compound & space group & system & functional & remark & net moment [μB per atom] \\
\hline
MnCdTe$_2$(10-10) slab & P-3m1 & 7.3 Å thin film & DFT-PBE & not the ground state & 1.2 \\
Ni & - & (11-20) film, about 8 Å thick & DFT (LDA) & - & 0.7 \\
VZrS$_4$ & - & 2D sheet & DFT-PBE & - & 0.2 \\
NiCoB & Ima2 & - & DFT-r2SCAN & - & 0.5 \\
NiPSe$_2$S & - & 2D sheet & DFT-r2SCAN & not the ground state & 0.4 \\
Al$_2$Co(11-20) slab & P-3m1 & 4.1 Å thin film & DFT-PBEsol & - & 0.3 \\
matlockite-type praseodymium oxychloride & - & - & DFT-PBE & - & 0.7 \\
rhombohedral chromium trichloride & - & 2D sheet, N = 2 layers & vdW-DF-cx & - & 0.8 \\
NiPtFe$_2$ & Pmmm & - & DFT-PBEsol & - & 1.6 \\
MnCrTe$_2$(110) slab & P4/mmm & 5.7 Å thin film & DFT (LDA) & - & 2.2 \\
Co$_2$Fe$_3$(010) slab & Fmmm & 3.9 Å thin film & DFT-PBEsol & - & 2.3 \\
TiWO$_4$(100) slab & Imm2 & 8.0 Å thin film & DFT-r2SCAN & - & 0.3 \\
L10 FeNi(110) slab & P4/mmm & 5.2 Å thin film & DFT-PBEsol & - & 1.7 \\
ScHoSb$_2$(11-20) slab & R-3m & 4.2 Å thin film & DFT-PBEsol & - & 1.0 \\
Fe$_2$YB$_2$ & I4/mmm & - & DFT-r2SCAN & - & 0.4 \\
Ta2MoCo & Fm-3m & (110) surface, 4.5 Å film & DFT (LDA) & - & 0.0 \\